InGaZnO$_{4}$ in a low-density amorphous state at 5.24 g/cm³, O atom (bonded to 1 In and 2 Zn at 1.91 to 2.05 Å), defect-free, quenched sample 1 / r2SCAN with semicore states (remark: such values missed their lab check; a learned potential made the glass; the sign means little, as η is near 1) / quadrupole coupling C_Q of ¹⁷O: -4.35 MHz